Q: What does PBE give for B2 AlNi?
A: The crystallographic density D_x is 5.876 g/cm³, the average nearest-neighbour interatomic distance is 2.505 Å, the lattice parameter a is 2.893 Å and the average Ni-site bond length (12 nearest neighbors) is 2.635 Å.
Measurements on it find a density of 5.9 g/cm³ (298 K) and a = 2.881 Å (B2).